Calculated properties

Experimentally, NiSi2 (Fm-3m) has a = 5.395 Å (fluorite) and a density of 4.84 g/cm³ (C1 (CaF2 type)). fluorite-type nickel disilicide was studied in PBE, where its a-axis lattice constant equals 5.451 angstrom, its mass per unit volume equals 4.712 g/cm³, its mean nearest-neighbor separation equals 2.360 angstrom and its shortest interatomic distance equals 2.360 angstrom.
Within r²SCAN, niobium on the hafnium site in ordered Hf0.5Ti0.5N in P4/mmm, tetragonal (1 in 8) is found to have an a-axis lattice constant of 3.108 angstrom, a lattice parameter c of 4.385 angstrom, an average distance from the impurity site to the 6 nearest atoms of 2.221 angstrom and a volume change per atom of -0.446 %.